Calculated properties

r2SCAN predicts that a Si dangling bond (backed by three Si, a centre of the Pb family) near the interface of interface between SiO2 and Si(111) (d_int = 1.1 Å (in Si, from interface #1)) (remark: one site in one model; shallow levels aren't counted) has a stable charge q for EV ≤ EF ≤ EC of Si of 0.00 e. PBEsol gives vanadium on a lattice site in body-centered cubic Ta (remark: this method missed its lab check) a formation energy change ΔE_form for a -1.5% hydrostatic change in cell volume of -83 meV, a formation energy change ΔE_form for a +1.5% hydrostatic change in cell volume of 79 meV, an E_f(ε) − E_f(0) for biaxial strain ε = -2% in the (110) plane of -125 meV, an E_f(ε) − E_f(0) for biaxial strain ε = +2% in the (110) plane of 84 meV, a change in defect formation energy at -1% strain under uniaxial stress along [100] of -16 meV and a change in defect formation energy at +1% strain under uniaxial stress along [100] of 13 meV. r2SCAN predicts that Ti at the Σ3 (112)[1-10] symmetric tilt grain boundary in fcc Rh (most stable site, one solute atom per 0.71 nm²) has a r_min(Ti–Rh) measured from the solute of 2.64 Å, a Bader charge of the Ti solute of 1.55 e and a Voronoi volume of the Ti solute of 13.5 Å³. r²SCAN ΔSCF on r²SCAN+rVV10 geometries gives a Hf atom (bonded to 4 F, and to N of the surface) of intact adsorbed HfF4 on NH2- and NH-covered beta-phase Si3N4(0001) (6.0 and 6.0 per nm², respectively) (areal coverage of 0.67 per square nanometer) (remark: not checked against measurements; less sure for a transition metal in a compound) a Hf 4f7/2 BE shift, initial-state part (reference: Hf bonded to 4 F in gas-phase HfF4) of -1.98 eV. DD-PBE0 on HSE06 geometries predicts that a defect pair of Al on a lattice site and B on a lattice site (AlSi–BSi) in Si (charge -1, spin 1/2, about C3v symmetry, nucleus: Si with 1 B at 2.04 Å and 3 Si at 2.39 to 2.40 Å, 2.04 Å from the atom with the most spin, mean of 3 alike) (remark: probably depends on the cell's size; rough, as it's sensitive to the k-mesh; the isotropic part lacks core polarization) has an isotropic ²⁹Si hyperfine parameter A_iso of 7.84 MHz and a ²⁹Si dipolar hyperfine coupling T (A∥ = a_iso + 2T) of -1.62 MHz. HSE06 + Boltzmann transport with a constant mean free path predicts that Sc2Pd (Fd-3m) (at the r2SCAN equilibrium geometry) (remark: not checked against measurements; it has a gap, or nearly one, in some functional, so may be no metal) has a transverse orbital magnetoresistance Δρ/ρ at Bλ = 100 T nm (averaged over three axes) of 1.7 %, a transverse orbital magnetoresistance Δρ/ρ at Bλ = 1000 T nm (averaged over three axes) of 38 %, a three-axis-averaged longitudinal orbital magnetoresistance at Bλ = 100 T·nm of 0.94 % and a three-axis-averaged longitudinal orbital magnetoresistance at Bλ = 1000 T·nm of 16 %. ωB97M-V//r²SCAN+rVV10 predicts that the reaction [C4H9O3P]H* + Hf(OtBu)4 → [C4H9O3P]Hf(OtBu)3* + tBuOH (Hf(OtBu)4 = tetrakis(tert-butoxo)hafnium) at a full inhibitor layer of butylphosphonic acid (bound by BuPO3H2 + OH* → PC4H10O3* + H2O; 3.4 per nm²) on non-crystalline SiO2 with 4.1 surface OH groups per square nanometer (surface cell area 1.45 nm²) (remark: not checked against measurements; one patch of a glass that a learned potential made; the slab has a lower form; the top may be a constrained point on the way into the layer) has an apparent barrier (transition state vs. separated reactants) of -1.03 eV. LAK on r²SCAN geometries gives an O atom (bonded to 2 In and 1 Zn; 2.53 Å from the defect) at an O vacancy holding two H (charge 0; as two H on metals; the missing O was bonded to 2 In, 1 Ga and 1 Zn; nearest metals Zn at 2.0 Å, Ga at 2.4 Å, In at 2.5 Å, In at 2.5 Å and Ga at 3.3 Å) in amorphous InGaZnO4 of low density (4.75 g/cm³) (remark: such values missed their lab check; a learned potential made the glass) an electric quadrupole coupling constant C_Q of the O-17 nucleus of 5.22 MHz. r²SCAN with semicore states predicts that an O atom (bonded to 1 In and 3 Zn at 1.87 to 2.31 Å) in a-In-Zn-O (cation ratio In:Zn = 2:1) (defect-free, melt-quenched sample 1) (remark: such values missed their lab check; a learned potential made the glass) has an electric quadrupole coupling constant C_Q of the O-17 nucleus of 2.52 MHz. rev-vdW-DF2 gives the decomposition of surface-bound CO to surface-bound carbon and oxygen atoms on cobalt/silicon-terminated CoSi(100) (remark: not checked against measurements; the surface itself rearranges) a ΔEr (each adsorbed species calculated separately) of 1.45 eV. PBEsol + transition-state theory with r²SCAN vibrations predicts that the Si adatom on IrSi(010) (MnP-type, Ir/Si-terminated) (ideal bulk-truncated surface) (remark: the same calculation in r2SCAN missed its lab check on pure metals' adatoms; the perfect crystal would probably distort at 0 K; this ideal face wouldn't be stable in equilibrium; the crystal distorts easily, so it may depend on the cell) has a log10 of the surface-defect hopping diffusivity in cm²/s at 300 °C, parallel to [100] of -10.5. rev-vdW-DF2 gives the Ta(CH3O)3(NH3)*-to-Ta(CH3OH)(CH3O)2(NH2)* step on an ε-TaN(10-11) slab terminated by N atoms (remark: this method missed its lab check; the barrier may be too low, as DFT didn't follow the whole path) an activation energy from the adsorbed reactant of 1.31 eV. r²SCAN ΔSCF on r²SCAN+rVV10 geometries predicts that an In atom (in C2H6In; bonded to 2 C, and to 2 Si and 2 Ti of the surface) of reacted InMe3 (split into C2H6In (on Si and Ti) and CH3 (on Si)) on bare C54-TiSi2(001) (coverage 0.64 per nm²) (remark: its lab check passed, but had no case like this; the thin slab distorts; the surface is metastable, as it has a lower form; its calibration, in a metal, may not carry over; other products may be lower) has an In 3d5/2 binding energy (referenced to the Fermi level, calibrated to one measured line) of 444.13 eV. rev-vdW-DF2 predicts that the sublimation Cu2(C10H19N2)2(s) → Cu2(C10H19N2)2(g) (C10H19N2 has SMILES CC(C)(C)N=C1CCC(C)(C)[N-]1) (molecular crystal in the P21/c structure, primitive cell of 2 formula units) (remark: this method missed its lab check on differences between like compounds; probably too high, as the crystal has no thermal expansion or disorder; a very soft mode may overstate the entropy and pressure) has an entropy change from crystal to vapour at 298 K and a pressure of 1 bar of 242 J/(mol K). PBEsol gives (10-11)[1-210] symmetric tilt grain boundary in hcp Ru (remark: not checked against measurements) a work of separation of the interface of 6.10 J/m2. rev-vdW-DF2//r²SCAN+rVV10 gives H2O adsorbed on a full inhibitor layer of acetic acid (bound by AcOH + OH* → C2H3O2* + H2O; 5.4 per nm²) on non-crystalline Al2O3 with 7.2 surface OH groups per square nanometer (surface cell area 1.11 nm²) (remark: r2SCAN+rVV10 missed its lab check on layers' densities and losses; one patch of a glass that a learned potential made; the slab has a lower form) a molecular adsorption energy (negative if bound) of -0.90 eV. rev-vdW-DF2 gives a parallel bilayer of InSe sliding from AbbA BccB to AbbA CaaC stacking (sites lettered from the bottom, anions in capitals) (remark: not checked against measurements) an in-plane lattice parameter a constrained to the monolayer value of 4.035 Å, a change in the potential step ΔV = V(vacuum above) − V(vacuum below) of 19.0 mV, a switchable P_2D (half the absolute change in vertical dipole per area) of 0.084 pC/m, a 2D elastic tensor component C11 of one layer of 51.9 N/m and a 2D elastic tensor component C12 of one layer of 13.9 N/m. LAK on r²SCAN geometries gives a Ga atom (bonded to 5 O at 1.84 to 2.02 Å) in Ga2O3 in the amorphous state (defect-free, melt-quenched sample 1) (remark: such values missed their lab check; a learned potential made the glass) a ⁷¹Ga QCC (C_Q) of -20.4 MHz. harmonic transition-state theory on r²SCAN+rVV10//rev-vdW-DF2 predicts that the dissociation of adsorbed cyclo[C(CH2CH3)(O)CHCHCHCH] into adsorbed EtCp and adsorbed O on the Co(0001) surface (remark: the same calculation in rev-vdW-DF2 missed its lab check on barriers) has a decadic logarithm of the forward rate coefficient in s⁻¹ at 200 °C of 4.8, a decadic logarithm of the forward rate coefficient in s⁻¹ at 300 °C of 6.3, a decadic logarithm of the forward rate coefficient in s⁻¹ at 400 °C of 7.4 and a log10 of the backward rate constant in site⁻¹ s⁻¹ at 300 °C and unit coverages of -0.2. transition-state theory on PBE0-D3(BJ) gives the gas-phase reaction SiMe3(NC4H8) + NH3 → SiMe3(NH2) + pyrrolidine (NC4H8: pyrrolidino) (remark: not checked against measurements; the barrier from the reactants' complex may be much higher) a log10 of the pseudo-first-order rate constant in s⁻¹ at 100 Pa of co-reactant and 200 °C of -12.1, a log10 of the pseudo-first-order rate constant in s⁻¹ at 100 Pa of co-reactant and 300 °C of -9.6 and a log10 of the pseudo-first-order rate constant in s⁻¹ at 100 Pa of co-reactant and 400 °C of -7.9. r²SCAN+rVV10 predicts that bis(ethylcyclopentadienyl)ruthenium adsorbed on a full inhibitor layer of trimethoxy(propyl)silane (bound by Si(nPr)(OMe)3 + H* → SiC5H13O2* + CH4O; 2.5 per nm²) on non-crystalline HfO2 with 6.7 surface OH groups per square nanometer (surface cell area 1.19 nm²) (remark: not checked against measurements; one patch of a glass that a learned potential made) has a molecular adsorption energy (negative if bound) of -0.75 eV. LAK on r²SCAN geometries predicts that an O atom (bonded to 1 In, 1 Ga and 1 Zn; 3.25 Å from the defect) at an O vacancy holding one H (charge +1; as H on metal; the missing O was bonded to 1 In, 1 Ga and 1 Zn; nearest metals Ga at 2.0 Å, Zn at 2.3 Å, In at 2.7 Å, Zn at 3.3 Å and Zn at 3.5 Å) in amorphous In-Ga-Zn oxide (In:Ga:Zn = 1:3:6) (remark: such values missed their lab check; a learned potential made the glass; includes a lasting rearrangement of the glass) has an electric quadrupole coupling constant C_Q of the O-17 nucleus of 3.94 MHz. optB88-vdW//r²SCAN+rVV10 gives an inhibitor layer of butanal (bound by butanal → C4H7O* + ½ H2) on pristine W(110) (surface cell area 1.48 nm²) (remark: r2SCAN+rVV10 missed its lab check on layers' densities and losses) a reaction energy per newly adsorbed molecule as the surface density rises from 4 to 4.7 molecules/nm² of -0.21 eV. scalar-relativistic ωB97M-V gives an isolated neutral Ca–Y atom pair (lowest-lying state found, measured from the free-atom dissociation limit) (remark: not checked against measurements) a potential energy of interaction with the atoms 2 Å apart of 4.184 eV, a potential energy of interaction with the atoms 2.2 Å apart of 2.508 eV, a potential energy of interaction with the atoms 2.4 Å apart of 1.549 eV, a potential energy of interaction with the atoms 2.6 Å apart of 0.904 eV and a potential energy of interaction with the atoms 2.8 Å apart of 0.530 eV. HSE06 ΔSCF on r²SCAN geometries gives an O atom (neighbours In at 2.15 Å (which has 5 O), In at 2.16 Å (4 O), In at 2.23 Å (5 O), In at 2.30 Å (7 O); 2.69 Å from the defect) at an O vacancy holding two H (charge 0; as two H on metals; the missing O was bonded to 4 In; nearest metals In at 2.1 Å, In at 2.4 Å, In at 2.7 Å, In at 2.8 Å and In at 3.5 Å) in In2O3 in the amorphous state (remark: not checked against measurements; a learned potential made the glass; includes a lasting rearrangement of the glass) an EB(O 1s) − ⟨EB(O 1s, defect-free film)⟩ of 0.25 eV. r²SCAN+rVV10//rev-vdW-DF2 predicts that F transfer from adsorbed SiFI to the Ni/Si-terminated NiSi(010) surface (unit cell with b < a < c) to give SiI* and F* (remark: not checked against measurements) has a ΔEr (each adsorbed species calculated separately) of -0.17 eV. PBE0-D3(BJ) on r²SCAN+rVV10 geometries gives the reaction Si-O + HF → Si-F + H-O of one molecule with one Si-O bond in Si2N2O in the amorphous state (site selected for a low-energy activated complex, Si–O distance 1.62 Å, first shell of 2 O and 2 N for the attacked Si and 2 Si for the leaving O, Si–O–Si = 94°) (remark: a learned potential made the glass) a computed zone-centre energy gap of the cell prior to the molecule's arrival of 5.38 eV. r2SCAN predicts that an O atom (bonded to 2 In and 2 Ga; 3.99 Å from the defect) at interstitial H (charge -1; as H on metal; nearest metals Ga at 1.8 Å, In at 2.0 Å, Ga at 2.8 Å, Ga at 3.0 Å and Ga at 3.2 Å) in amorphous 2:3:1 indium-gallium-zinc oxide (remark: such values missed their lab check; a learned potential made the glass; usually not the lowest form at this charge) has an electric quadrupole coupling constant C_Q of the O-17 nucleus of 2.26 MHz and a quadrupole asymmetry parameter η of 0.75. r²SCAN ΔSCF on HSE06 geometries gives a Si atom (bonded to 4 O at 1.59 to 1.66 Å; 1.5 Å from the defect's centre; 1.0 Å into the amorphous SiO2 from the interface) at an O vacancy (charge +2; 0.2 Å into the monoclinic HfO2 from the interface) in a stack of monoclinic HfO2(001)/amorphous SiO2 stack (remark: atoms' shifts narrowly missed their lab check; one small model of the interface; includes a wider rearrangement of the stack; atoms move off their sites; the defect has rebonded away from its first site; not converged with the cell's size; the frozen core made Si's shifts 12% too large in test molecules) a change in the same atom's Si 2p binding energy on introducing the defect of 0.52 eV. transition-state theory on rev-vdW-DF2//r²SCAN+rVV10 gives the reaction Mo(NtBu)2(NMe2)2 → Mo(NtBu)2(NMe2)* + NMe2* (Mo(NtBu)2(NMe2)2 = bis(tert-butylimido)bis(dimethylamido)molybdenum) at a full inhibitor layer of trimethoxy(propyl)silane (bound by Si(nPr)(OMe)3 → SiC5H13O2* + CH2O* + ½ H2; 2.0 per nm²) on pristine Mo(110) (at a gas pressure of 10 Pa, in a 1.54 nm² simulation cell) (remark: not checked against measurements; a product has no bond to the surface, and might desorb; the inhibitors move aside, over an unknown barrier; with estimated vibrations) a log10(k_−1/s⁻¹) for the reverse step at 250 °C of 1.6. r2SCAN predicts that hexagonal ZnO (P63mc) with H substituting for 6.25% of the O atoms (2.6×10²¹ cm⁻³) (periodically repeated neutral impurity with 3m point symmetry, at the pure host's r2SCAN lattice constants, SOC not included) (remark: not checked against measurements; another form is close in energy, and other methods may prefer it) has an rms electron–impurity matrix element times supercell volume at momentum transfer 0.60 Å⁻¹, 1.05 eV from the band edge of 160 eV Å³. r²SCAN + T-matrix and Boltzmann transport gives Li on Be's site in wurtzite BeO (P63mc) (charge -1, no free-carrier scattering, 1e20 defects/cm³, 300 K, relaxation-time approximation) (remark: this method missed its lab check on dopants that give free carriers; the defect's scattering is probably a little low) an upper cutoff frequency for 50% of the cumulative phonon thermal conductivity of 8.7 THz and a phonon MFP at 50% thermal conductivity accumulation of 60 nm.